According to HSE06, VNb4TaC3 (space group P3m1) has a density of states within about 0.4 eV of the Fermi level of 0.279 states/eV per atom. At the r2SCAN+D4 level, InAu2Mg3 (space group P4/mmm) shows a density of states within about 0.2 eV of the Fermi level of 0.322 states/eV per atom. At the PBEsol level, a neutral Ni-on-Zr antisite in HfZrNi4 (space group F-43m) (24-atom cell, from the pure elements) shows a formation energy of -0.2 eV. According to r2SCAN, Au_Cd in CdGe2O5 (space group P-1) (1 in 4) has a substitution energy of 4.1 eV. At the MS-PBEl level, Pd9Zr2Y (space group P4/mmm) shows a density of states within about 0.4 eV of the Fermi level of 0.192 states/eV per atom. According to r2SCAN, Ge_C in SnMgC2O6 (space group R-3) (1 in 14) has a lattice constant a of 4.910 Å, a lattice constant c of 16.76 Å, a mean distance from the doped site to its 3 nearest neighbours of 1.798 Å and a change in volume per atom of 2.210 %. At the rev-vdW-DF2 level, Y_Bi (site 3 of 3) in tsumoite (bismuth monotelluride) (1 in 18) (remark: doubtful) shows a substitution energy of -0.5 eV. At the LDA level, neutral Hf_i in HfMnF6 (space group Fm-3m) (32-atom cell) shows a calculated gap between filled and empty levels of 0.000 eV. According to PET-MAD-S 1.6 (machine-learned potential), neutral V_Zr (site 1 of 3) in ordered Zr0.875Ti0.125N (space group P4/mmm) (32-atom cell, from the pure elements) has a formation energy of 3.1 eV. At the HSEsol level, the (100) Sn2Ag8Mg surface (space group C2/m) (14.6 Å film) shows a work function of 4.4 eV. At the PBEsol level, Pd2HfSi2 (space group I4/mmm) shows a lowest optical phonon at the zone centre (negative if imaginary) of 52.23 cm⁻¹. According to HSE06, the (010) surface of WTiO4 (space group P21212) (9.9 Å film) has a calculated smallest direct gap of 1.388 eV.